Calculated properties

- orthorhombic NiIrCoTa (Pmmm, #47): GGA-PBEsol lowest zone-center optical phonon frequency (negative if imaginary) 127.0 cm⁻¹
- tetragonal PtIrSr2Si2 (P-4m2, #115): BLYP lowest zone-center optical phonon frequency (negative if imaginary) 90.09 cm⁻¹
- TlSbF8 (Amm2): PET-MAD-S 1.6 (machine-learned potential) lowest zone-center optical phonon frequency (negative if imaginary) 19.60 cm⁻¹
- triclinic C34H20F4O2 (P-1, #2): r2SCAN+D3(BJ) lowest zone-center optical phonon frequency (negative if imaginary) 52.72 cm⁻¹
- rhombohedral SnZn6 (R-3m, #166): PET-OMat-S (machine-learned potential) lowest zone-center optical phonon frequency (negative if imaginary) 32.64 cm⁻¹
- hexagonal ZrPo (P63/mmc, #194), +0.5% uniaxial strain along [1-100]: PET-MAD-S 1.6 (machine-learned potential) lowest zone-center optical phonon frequency (negative if imaginary) 95.95 cm⁻¹
- monoclinic SnInAu (C2/m, #12): GGA-PBEsol lowest zone-center optical phonon frequency (negative if imaginary) 34.49 cm⁻¹
- monoclinic C2H8FN4O4P (Cc, #9), at 3 GPa: r2SCAN+D3(BJ) lowest zone-center optical phonon frequency (negative if imaginary) 36.95 cm⁻¹
- hexagonal LuNaTe2 (P63/mmc, #194): GGA-PBEsol lowest zone-center optical phonon frequency (negative if imaginary) 17.84 cm⁻¹, average high-frequency dielectric constant 7.831, direction-averaged n(0) 2.798
- tetragonal NbVCrN3 (I4mm, #107): GGA-PBEsol (remark: doubtful) lowest zone-center optical phonon frequency (negative if imaginary) -35.38 cm⁻¹
- tetragonal InFe2Zr (P4/mmm, #123): DFT-LDA lowest zone-center optical phonon frequency (negative if imaginary) 133.3 cm⁻¹
- rhombohedral NiPt2Ge3 (R3m, #160): PET-OMat-S (machine-learned potential) lowest zone-center optical phonon frequency (negative if imaginary) 42.15 cm⁻¹
- triclinic C23H12F3NO6Se4 (P-1, #2): rVV10 lowest zone-center optical phonon frequency (negative if imaginary) 24.11 cm⁻¹
- HfTiNbPb (P4mm): GGA-PBEsol lowest zone-center optical phonon frequency (negative if imaginary) 100.1 cm⁻¹
- Ba3Sc4O9 (R-3): MACE-MPA-0 (machine-learned potential) lowest zone-center optical phonon frequency (negative if imaginary) 51.96 cm⁻¹
- Ag2Zn3Al3 (R32): HSEsol lowest zone-center optical phonon frequency (negative if imaginary) 63.03 cm⁻¹